Computed values

With rev-vdW-DF2, we obtain for CH3CHI adsorbed on Ru(0001) precovered with 4.9 I per nm² (1.02 nm² cell) a q_Bader(ads) of -0.21 e, a ΔΦ_ads of -0.06 eV and a highest harmonic wavenumber of the adsorbate of 2998 cm^-1. With rev-vdW-DF2, we obtain for atomic N adsorbed on Ir(111) precovered with 7.8 CO per nm² (1.03 nm² cell) a q_Bader(ads) of -0.74 e, a ΔΦ_ads of -0.01 eV and a highest harmonic wavenumber of the adsorbate of 553 cm^-1.